DFT results

DFT-r2SCAN run on rock salt PbSe, magnesium replacing lead (Mg_Pb), 1 in 16 finished: unit cell dimension a = 6.147 Å, average distance from the impurity site to the 6 nearest atoms = 2.891 Å, volume change per atom = -1.685 %
DFT-PBEsol run on trigonal Mn2Ga2Ge (10-10) (#164), 7.1 Å film finished: mean distance to the closest neighbouring atom = 2.432 Å, geometric slab thickness excluding atomic radii = 5.758 Å, shortest nearest-neighbor distance = 2.387 Å
DFT-r2SCAN run on Hf2Co2Zn, (010) slab, about 10 Å thick (on the ordered crystal's own axes) finished: electronic density of states near the Fermi level (within about 0.2 eV) = 0.755 states/eV per atom
N12 run on ZrNi8 (I4/mmm) finished: electronic density of states near the Fermi level (within about 0.4 eV) = 1.457 states/eV per atom, spin polarization ratio near the Fermi energy = -19.61 %, max. atomic spin moment m_s = 0.224 μB
r2SCAN+rVV10 run on orthorhombic CsCuZrSe3 (#63), neutral vacancy on the zirconium sublattice (V_Zr), 36-atom cell (remark: doubtful: the moment doesn't fit the electron count, so bands are partly filled on this k-mesh) finished: M_tot per cell = 0.699 μB, max. atomic spin moment m_s = 0.068 μB
PBEsol+DMFT run on orthorhombic WIr2Co (#38), neutral antisite cobalt on the iridium sublattice (Co_Ir) (site 2 of 3), 32-atom cell finished: maximum dynamically screened moment of a d shell in the paramagnetic state = 0.319 μB, largest instantaneous d-shell magnetic moment = 1.496 μB
SevenNet-0 (machine-learned potential) run on LuScO3 (Pnma), (100) surface, 5.6 Å film finished: surface formation energy = 1.28 J/m2
PET-MAD-S 1.6 (machine-learned potential) run on triclinic V8GaC4 (#2), neutral vacancy on the vanadium sublattice (v_V) (site 2 of 4), 26-atom cell, from the pure elements finished: formation energy = 3.49 eV
DFT-r2SCAN run on KTlSe2 (I4/mcm) finished: formation energy from the elements = -0.80 eV per atom
DFT-PBEsol run on trigonal ordered Hf1.5Zr0.5N (#164), neutral zirconium self-interstitial (Zr_i), 36-atom cell finished: electronic density of states near the Fermi level (within about 0.4 eV) = 0.591 states/eV per atom
DFT (LDA) run on cubic VWMoRu (110) (#216), 10.8 Å film finished: computed VBM–CBM gap = 0.00 eV
r2SCAN+rVV10 run on monoclinic NaNiSO4F (#15), calcium replacing sodium (Ca_Na), 1 in 4 (remark: not the ground state; doubtful: it includes the strain energy of another functional's geometry) finished: energy of substitution = -1.37 eV
DFT-PBEsol run on orthorhombic CaRhZn (010) (#62), 13.1 Å film finished: surface formation energy = 1.09 J/m2
DFT-r2SCAN run on hexagonal Ca3Sn (10-10) (#194), 12.3 Å film finished: electron work function = 2.94 eV
DFT-PBEsol run on orthorhombic RuIrCo4 (010) (#38), 3.9 Å film finished: mean distance to the closest neighbouring atom = 2.370 Å, geometric slab thickness excluding atomic radii = 2.593 Å, shortest nearest-neighbor distance = 2.276 Å
DFT-PBEsol run on Mg8Rh2Au (C2/m) finished: frequency of the lowest Γ-point optical mode (negative values denote imaginary frequencies) = 52.37 cm-1
PET-MAD-S 1.6 (machine-learned potential) run on monoclinic ordered Cd0.2Hg0.8S (#8) finished: V/N = 26.0 A^3/atom
vdW-DF-C09 run on orthorhombic ordered Sc0.75Al0.25N (001) (#59), 12.3 Å film finished: computed VBM–CBM gap = 0.47 eV
r2SCAN+SOC run on Ti3Ge (Pm-3n), neutral Ti vacancy, 32-atom cell finished: electronic density of states near the Fermi level (within about 0.4 eV) = 1.258 states/eV per atom
rev-vdW-DF2 run on rhombohedral Pd3Pb2Se2 (#166), germanium replacing lead (Ge_Pb) (6-fold site), 1 in 8 (remark: doubtful: it includes the strain energy of another functional's geometry) finished: energy of substitution = 0.57 eV
PET-MAD-S 1.6+D3(BJ) (machine-learned potential) run on monoclinic As2Te3 (#12) finished: G_Hill = 20.38 GPa, modulus of elasticity (Hill average) = 51.45 GPa, polycrystalline Poisson's ratio ν (Hill average) = 0.262
r2SCAN+D3(BJ) run on trigonal ordered PtS0.8Se1.2 (#164), neutral sulfur self-interstitial (S_i), 45-atom cell finished: largest host-atom relaxation distance = 0.660 Å
DFT-PBEsol run on tetragonal BaFe2Se4 (100) (#87), 7.7 Å film finished: electronic density of states near the Fermi level (within about 0.2 eV) = 0.668 states/eV per atom, spin polarization ratio near the Fermi energy = -64.52 %, max. atomic spin moment m_s = 0.769 μB
EAM (force field) run on tetragonal Ti12CuNi3 (#139) finished: Debye temperature Θ_D from the average sound velocity = 344.3 K